compound	symmetry	case	functional	result
BiSeCl	Pnma, #62	-	r2SCAN+D3(BJ)	harmonic mean of the directional hole effective masses 1.204 m₀
TlSbF6	C2/m, #12	(100) surface plane, 15.3 Å slab	DFT (LDA)	computed min. direct gap 4.217 eV
Pd7SnP2	Fmmm	Pt substituting for Pd (12-fold site), 1 in 21	optPBE-vdW	mean density of states in a window of roughly ±0.4 eV centred on E_F 0.463 states/eV per atom
Cd3HgS3Se	Cm, #8	-	HSEsol	average electron effective mass 0.11 m₀